crystal, space group, theory, result
NH₄Te₂, "I4̄2m, no. 121", r2SCAN+rVV10, plasma frequency 6.70 eV; rms Fermi velocity 15.2 ×10⁵ m/s; resistivity times mean free path 17.8 ×10⁻¹⁶ Ω m²; lowest plasma frequency 0.31 eV; highest plasma frequency 8.20 eV; resistivity times mean free path along best axis 11.9 ×10⁻¹⁶ Ω m²
SnLa₂Sb, "Cmcm, no. 63", r2SCAN+rVV10, plasma frequency 2.05 eV; rms Fermi velocity 3.21 ×10⁵ m/s; resistivity times mean free path 42.8 ×10⁻¹⁶ Ω m²; lowest plasma frequency 1.67 eV; highest plasma frequency 2.59 eV; resistivity times mean free path along best axis 25.2 ×10⁻¹⁶ Ω m²
Ba3Zn2As2P2, C2/m, r2SCAN+rVV10, plasma frequency 1.04 eV; rms Fermi velocity 3.46 ×10⁵ m/s; resistivity times mean free path 169 ×10⁻¹⁶ Ω m²; lowest plasma frequency 0.21 eV; highest plasma frequency 1.29 eV; resistivity times mean free path along best axis 111 ×10⁻¹⁶ Ω m²
Ru₂MnTa, "P4/mmm, no. 123", DFT (r2SCAN), plasma frequency 4.17 eV; rms Fermi velocity 4.92 ×10⁵ m/s; resistivity times mean free path 16.1 ×10⁻¹⁶ Ω m²; lowest plasma frequency 4.12 eV; highest plasma frequency 4.26 eV; resistivity times mean free path along best axis 15.6 ×10⁻¹⁶ Ω m²
Ta₂SrF₁₁, "Ibam, no. 72", DFT (r2SCAN), plasma frequency 0.39 eV; rms Fermi velocity 1.40 ×10⁵ m/s; resistivity times mean free path 475 ×10⁻¹⁶ Ω m²; lowest plasma frequency 0.05 eV; highest plasma frequency 0.59 eV; resistivity times mean free path along best axis 214 ×10⁻¹⁶ Ω m²
PdY₂Te, "R3m, no. 160", r2SCAN+rVV10, plasma frequency 2.32 eV; rms Fermi velocity 4.28 ×10⁵ m/s; resistivity times mean free path 41.2 ×10⁻¹⁶ Ω m²; lowest plasma frequency 2.18 eV; highest plasma frequency 2.39 eV; resistivity times mean free path along best axis 37.9 ×10⁻¹⁶ Ω m²
Pt₄Ca₂Ge₃Sb, "P4̄m2, no. 115", DFT (r2SCAN), plasma frequency 4.58 eV; rms Fermi velocity 6.39 ×10⁵ m/s; resistivity times mean free path 15.4 ×10⁻¹⁶ Ω m²; lowest plasma frequency 2.00 eV; highest plasma frequency 5.42 eV; resistivity times mean free path along best axis 11.0 ×10⁻¹⁶ Ω m²
Y4GaAlO, Cmcm, DFT (r2SCAN), plasma frequency 1.47 eV; rms Fermi velocity 2.71 ×10⁵ m/s; resistivity times mean free path 67.2 ×10⁻¹⁶ Ω m²; lowest plasma frequency 1.29 eV; highest plasma frequency 1.75 eV; resistivity times mean free path along best axis 50.6 ×10⁻¹⁶ Ω m²
GaPtIrSc, "Pmmm, no. 47", DFT (r2SCAN), plasma frequency 5.67 eV; rms Fermi velocity 6.85 ×10⁵ m/s; resistivity times mean free path 11.2 ×10⁻¹⁶ Ω m²; lowest plasma frequency 4.29 eV; highest plasma frequency 7.72 eV; resistivity times mean free path along best axis 6.41 ×10⁻¹⁶ Ω m²
Pt₆HfSc₅, "Immm, no. 71", DFT (r2SCAN), plasma frequency 6.21 eV; rms Fermi velocity 6.51 ×10⁵ m/s; resistivity times mean free path 8.89 ×10⁻¹⁶ Ω m²; lowest plasma frequency 5.73 eV; highest plasma frequency 6.55 eV; resistivity times mean free path along best axis 8.07 ×10⁻¹⁶ Ω m²
AlPt₃Ti₂, "Cmmm, no. 65", DFT (r2SCAN), plasma frequency 2.56 eV; rms Fermi velocity 2.36 ×10⁵ m/s; resistivity times mean free path 20.5 ×10⁻¹⁶ Ω m²; lowest plasma frequency 2.48 eV; highest plasma frequency 2.64 eV; resistivity times mean free path along best axis 19.6 ×10⁻¹⁶ Ω m²
Fe5Pd5Pt2, C2/m, DFT (r2SCAN), plasma frequency 4.68 eV; rms Fermi velocity 4.50 ×10⁵ m/s; resistivity times mean free path 14.0 ×10⁻¹⁶ Ω m²; lowest plasma frequency 4.46 eV; highest plasma frequency 4.94 eV; resistivity times mean free path along best axis 13.1 ×10⁻¹⁶ Ω m²
La₅CaP₆, "C2/m, no. 12", r2SCAN+rVV10, plasma frequency 2.42 eV; rms Fermi velocity 3.04 ×10⁵ m/s; resistivity times mean free path 28.1 ×10⁻¹⁶ Ω m²; lowest plasma frequency 2.33 eV; highest plasma frequency 2.56 eV; resistivity times mean free path along best axis 24.8 ×10⁻¹⁶ Ω m²
Al₃InSc₄, "Pmma, no. 51", DFT (r2SCAN), plasma frequency 2.62 eV; rms Fermi velocity 3.48 ×10⁵ m/s; resistivity times mean free path 26.9 ×10⁻¹⁶ Ω m²; lowest plasma frequency 2.39 eV; highest plasma frequency 2.87 eV; resistivity times mean free path along best axis 25.0 ×10⁻¹⁶ Ω m²
cubic Laves phase Pt₂La, -, DFT (r2SCAN), plasma frequency 3.10 eV; rms Fermi velocity 4.97 ×10⁵ m/s; resistivity times mean free path 25.6 ×10⁻¹⁶ Ω m²
Rh₂BaB₂N, "I4/mmm, no. 139", DFT (r2SCAN), plasma frequency 4.53 eV; rms Fermi velocity 7.42 ×10⁵ m/s; resistivity times mean free path 18.5 ×10⁻¹⁶ Ω m²; lowest plasma frequency 1.73 eV; highest plasma frequency 5.41 eV; resistivity times mean free path along best axis 12.9 ×10⁻¹⁶ Ω m²
Ru₄NiHf₅, "P4/mmm, no. 123", DFT (r2SCAN), plasma frequency 3.07 eV; rms Fermi velocity 4.40 ×10⁵ m/s; resistivity times mean free path 26.0 ×10⁻¹⁶ Ω m²; lowest plasma frequency 2.75 eV; highest plasma frequency 3.21 eV; resistivity times mean free path along best axis 24.1 ×10⁻¹⁶ Ω m²
Mg2TiRh5B2, P4/mbm, DFT (r2SCAN), plasma frequency 3.53 eV; rms Fermi velocity 5.32 ×10⁵ m/s; resistivity times mean free path 22.5 ×10⁻¹⁶ Ω m²; lowest plasma frequency 2.92 eV; highest plasma frequency 4.50 eV; resistivity times mean free path along best axis 14.6 ×10⁻¹⁶ Ω m²
Au₃Pd₃Y, "R3̄, no. 148", DFT (r2SCAN), plasma frequency 3.50 eV; rms Fermi velocity 4.69 ×10⁵ m/s; resistivity times mean free path 20.0 ×10⁻¹⁶ Ω m²; lowest plasma frequency 3.49 eV; highest plasma frequency 3.50 eV; resistivity times mean free path along best axis 19.8 ×10⁻¹⁶ Ω m²
Ni2RhCu, Cm, DFT (r2SCAN), plasma frequency 5.51 eV; rms Fermi velocity 4.29 ×10⁵ m/s; resistivity times mean free path 8.04 ×10⁻¹⁶ Ω m²; lowest plasma frequency 4.36 eV; highest plasma frequency 6.31 eV; resistivity times mean free path along best axis 5.93 ×10⁻¹⁶ Ω m²
MoMg₂B₆, "P6/mmm, no. 191", DFT (r2SCAN), plasma frequency 3.76 eV; rms Fermi velocity 6.24 ×10⁵ m/s; resistivity times mean free path 22.6 ×10⁻¹⁶ Ω m²; lowest plasma frequency 2.48 eV; highest plasma frequency 5.48 eV; resistivity times mean free path along best axis 10.8 ×10⁻¹⁶ Ω m²
Ga₄PtRh₂Ru, "R3̄m, no. 166", DFT (r2SCAN), plasma frequency 4.68 eV; rms Fermi velocity 5.37 ×10⁵ m/s; resistivity times mean free path 15.9 ×10⁻¹⁶ Ω m²; lowest plasma frequency 4.00 eV; highest plasma frequency 4.99 eV; resistivity times mean free path along best axis 14.5 ×10⁻¹⁶ Ω m²
PdTi₂Sb, "P4/mmm, no. 123", DFT (r2SCAN), plasma frequency 1.33 eV; rms Fermi velocity 2.00 ×10⁵ m/s; resistivity times mean free path 65.2 ×10⁻¹⁶ Ω m²; lowest plasma frequency 0.98 eV; highest plasma frequency 1.48 eV; resistivity times mean free path along best axis 54.0 ×10⁻¹⁶ Ω m²
GaSc₅S₄, "I4/m, no. 87", DFT (r2SCAN), plasma frequency 3.81 eV; rms Fermi velocity 5.52 ×10⁵ m/s; resistivity times mean free path 19.2 ×10⁻¹⁶ Ω m²; lowest plasma frequency 3.57 eV; highest plasma frequency 4.25 eV; resistivity times mean free path along best axis 15.7 ×10⁻¹⁶ Ω m²